Simulation summary

formula; case; method; remark; ETS − EIS without zero-point energy [eV]
outward F diffusion at the Mo/Si-terminated (110) facet of tetragonal MoSi2; 1.9 F atoms/nm², from its most stable site 2.15 to 4.3 Å deep to that on the surface; BEEF-vdW on rescaled rev-vdW-DF2 geometries; "not checked against measurements; metastable, as a structure with a displaced host atom lies over 1 eV lower; the saddle leads to a state with a displaced host atom; not the effective barrier, as the route passes a lower minimum that would trap the atom"; 0.01
outward diffusion of N at the Al-terminated Al3Ti(110) surface; the most weakly bound atom of an adsorbed layer of 10.0 N atoms/nm² (7 per cell), with the others left on the surface, from its most stable site 2.15 to 5 Å deep to that up to 2.15 Å deep; r²SCAN+rVV10 on rescaled rev-vdW-DF2 geometries; "not checked against measurements; the layer reconstructs the surface, and other reconstructions may be lower; a whole plane shifted sideways, so it may depend on the slab's size; the saddle leads to a state with a displaced host atom; not the effective barrier, as the route passes a lower minimum that would trap the atom"; 0.55